First-principles data

[r²SCAN+rVV10//rev-vdW-DF2] the reaction CH3O* → CH3* + O* on Ru(0001) (remark: the same calculation in rev-vdW-DF2 missed its lab check): activation barrier from the adsorbed reactant = 1.35 eV
[optB88-vdW//rev-vdW-DF2] reaction Ir(cod)* → Ir* + cod* on Ir(211), cod: 1,5-cyclooctadiene (remark: the same calculation in rev-vdW-DF2 missed its lab check; only an estimate, as no saddle converged): activation barrier from the adsorbed reactant = 1.29 eV
[rev-vdW-DF2] decomposition SiI2* → SiI* + I* over Ni-terminated δ-Ni2Si(100), indexed with b < a < c (remark: this method missed its lab check; a bond is so stretched that an adsorbate may be little more than its pieces; the saddle has no imaginary mode on a rigid slab): activation barrier from the adsorbed reactant = 0.01 eV
[rev-vdW-DF2] SiHCl* → SiCl* + H* on the Si-terminated TaSi2(10-12) surface (remark: this method missed its lab check): activation barrier from the adsorbed reactant = 0.02 eV
[r²SCAN+rVV10//rev-vdW-DF2] reaction Ti(NH3)CpCl2* → Ti(NH2)CpCl2* + H* on N/Ti-terminated TiN(100) (remark: the same calculation in rev-vdW-DF2 missed its lab check): activation barrier from the adsorbed reactant = 0.84 eV
[r²SCAN+rVV10//rev-vdW-DF2] reaction Ti(Cp)* → Ti(cyclo[CCHCHCHCH])* + H* on Si-terminated TiSi(210) (axes b < c < a) (remark: the same calculation in rev-vdW-DF2 missed its lab check; the barrier may be too low, as DFT didn't follow the whole path): activation barrier from the adsorbed reactant = 1.09 eV
[rev-vdW-DF2] surface decomposition of CH2NH2* to CH2NH* + H* on the Si termination of tetragonal-phase MoSi2(112) (remark: this method missed its lab check; the surface itself rearranges): activation barrier from the adsorbed reactant = 1.04 eV
[optB88-vdW//rev-vdW-DF2] AlO* → Al* + O* on W(110) (remark: the same calculation in rev-vdW-DF2 missed its lab check): activation barrier from the adsorbed reactant = 0.09 eV